Computed values

Task: estimate the HSE06 result for Sb on Zn's site in wurtzite ZnO (P63mc) (remark: a further charge may be stable).
Answer: max. stable charge state q 3 e and lower limit of the stable charge states 0.00 e

Task: estimate the HSE06 result for Ta at an interstitial site (Ta_{i}) in alpha-aluminum oxide (R-3c) (remark: a lower state may be missing; the guest may have taken a host atom's site; a further charge may be stable; this method missed its lab check).
Answer: max. stable charge state q 5 e

Task: estimate the DD-RSH-CAM result for As replacing S (As_{S}) in 3R-molybdenum disulphide (R3m) (at the 3a Wyckoff position with 3 Mo nearest neighbours, average distance 2.40 Å) (remark: this method missed its lab check).
Answer: max. stable charge state q 0.00 e and lower limit of the stable charge states -1 e

Q: What does HSE06 give for H at an interstitial site (H_{i}) in ZnSe (zinc selenide)?
A: The max. stable charge state q is 1 e and the lower limit of the stable charge states is -1 e.

Q: What does r²SCAN with HSE06 band edges give for vanadium replacing Ge in zinc-blende GeSi (remark: a further charge may be stable; this method missed its lab check)?
A: The max. stable charge state q is 0.00 e and the lower limit of the stable charge states is -1 e.

Q: What does DD-RSH-CAM give for H replacing O (H_{O}) in ZnInGaO4 (indium gallium zinc oxide) (R3m) (lattice site of multiplicity 3 and Wyckoff letter a, bonded to 1 Ga and 3 Zn, bond lengths averaging 1.98 Å) (remark: a further charge may be stable; this method missed its lab check)?
A: The max. stable charge state q is 1 e and the lower limit of the stable charge states is 0.00 e.

Q: What does HSE06 give for Si replacing B (Si_{B}) in cubic boron arsenide (remark: a further charge may be stable; this method missed its lab check)?
A: The max. stable charge state q is 1 e and the lower limit of the stable charge states is 0.00 e.

Task: estimate the HSE06 result for interstitial Fe in InAl7N8 (Cm) (an ordered alloy) (remark: a lower state may be missing; this method missed its lab check).
Answer: max. stable charge state q 3 e and lower limit of the stable charge states 0.00 e